Simulation summary

Compound  Method  Remark  Thermochemical onset at 0 K [eV]
electron-induced loss of a singly charged fluorine cation from gas-phase AsOF$_2$ leaving neutral AsOF and 2 free electrons  ωB97M-V//ωB97X-D3(BJ)  not checked against measurements  19.86
gas-phase ion-pair formation e⁻ + Nb(NtBu)F2 → NbF2⁻ + NtBu⁺ (rearranged) + e⁻  B2GP-PLYP-D3(BJ)//ωB97X-D3(BJ)  not checked against measurements  10.48
dissociative electron ionisation of an isolated GaCl molecule (products: Ga, Cl⁺, 2 e⁻)  r²SCAN-D4//ωB97X-D3(BJ)  not checked against measurements  17.83
gas-phase dissociative electron attachment e⁻ + Si(OMe)3(OiPr) → Si(OMe)3⁻ + OiPr  r²SCAN-D4//ωB97X-D3(BJ)  not checked against measurements  3.83
gas-phase ion-pair formation e⁻ + MoCl5(SMe2) → MoCl4(SMe2)⁺ + Cl⁻ + e⁻  ωB97M-V//ωB97X-D3(BJ)  not checked against measurements  6.35
gas-phase dissociative ionization e⁻ + Mo(NtBu)Cl → Mo(NtBu) + Cl⁺ + 2 e⁻  PBE0-D3(BJ)//ωB97X-D3(BJ)  not checked against measurements; a ground state's spin is unsure  18.24
the gas-phase dissociative ionization e⁻ + B(allyl)Cl2 → BCl2⁺ + allyl + 2 e⁻  CCSD(T)//ωB97X-D3(BJ)  not checked against measurements  11.16
gas-phase dissociative ionization e⁻ + SeMe(SiH3) → SeMe⁺ + SiH3 + 2 e⁻  ωB97M-V//ωB97X-D3(BJ)  not checked against measurements  11.95